Calculated properties

[r2SCAN meta-GGA] RaNb2O3 (I4/mmm): mean atomic volume = 16.0 Å³ per atom
[r2SCAN meta-GGA] LiTiTa3N5 (Cmcm): mean atomic volume = 9.9 Å³ per atom
[r2SCAN meta-GGA] Ti3TaO2 (Cmcm): mean atomic volume = 12.4 Å³ per atom
[r2SCAN+rVV10] K2MgSiS4 (P4/nbm): bulk modulus B0 = 32 GPa
[r2SCAN meta-GGA] AlW2O6 (P42/mnm), (111) facet: surface formation energy = 1.73 J m⁻²
[r2SCAN+rVV10] Sc3SbSe6 (C2/m): net spin moment = 0.00 μB/atom
[r2SCAN+rVV10] half-Heusler ZrRuTe: enthalpy of formation = -0.83 eV/atom
[r2SCAN meta-GGA] K2Nb6P3S6 (P-62m), (0001) facet: Ead of H using r²SCAN = 0.99 eV
[r2SCAN meta-GGA] manganosite (manganese monoxide): enthalpy of formation = -1.89 eV/atom [measured: formation enthalpy -385.22 kJ/mol (manganosite, 298 K, calorimetry)]
[r2SCAN meta-GGA] LiPr2SbO6 (P21/c): ρ = 6.62 g/cc, ΔE vs. competing phases = -20 meV atom⁻¹
[r2SCAN meta-GGA] CaSn2Te3 (P-3m1), neutral vacant Ca site (Vac_Ca), calcium-rich environment: ΔEf = 3.26 eV
[r2SCAN+rVV10] MoIn32Sn15Te16 (P-4): mean atomic volume = 35.8 Å³ per atom